First-principles data

With PBEsol on HSE06 geometries, we obtain for the B-Hf pair (BAl–HfAl) in AlN (charge 0, spin 1/2, about C1 symmetry, nucleus: Al with 4 N at 1.88 to 1.95 Å, 2.87 Å from the atom with the most spin) (remark: the isotropic part lacks core polarization) a ²⁷Al Fermi contact coupling A_iso of 12.0 MHz and a ²⁷Al anisotropic hyperfine constant b (A∥ = a + 2b) of 5.28 MHz.